The (C_O + C_O) complex in m-ZrO2 (charge -1, spin 1/2, on the O site with 4 Zr at a mean 2.21 Å and the O site with 3 Zr at a mean 2.09 Å, about C1 symmetry, nucleus: O with 3 Zr at 2.06 to 2.13 Å, 4.9 Å from the atom with the most spin) was studied in r2SCAN on HSE06 geometries (remark: this charge is never the stable one; in a test radical the isotropic part was over 25% off the all-electron value), where its a_iso(¹⁷O) equals -6.49 MHz and its electron–nuclear dipolar coupling constant T for ¹⁷O (A∥ = A_iso + 2T) equals -0.85 MHz.
Within PBEsol on HSE06 geometries, the (Sn_Si + Na_i) complex in alpha-quartz SiO2 (P3_221, No. 154) (charge 0, spin 1/2, about C1 symmetry, nucleus: O with 1 Si at 1.59 Å, 1 Sn at 2.03 Å and 1 Na at 2.19 Å, 2.03 Å from the atom with the most spin) is found to have an a_iso(¹⁷O) of -24.9 MHz, an electron–nuclear dipolar coupling constant T for ¹⁷O (A∥ = A_iso + 2T) of -4.64 MHz, a ¹⁷O quadrupolar coupling constant C_Q of -4.88 MHz and an atomic spin population (Voronoi partitioning) of 0.031 electrons.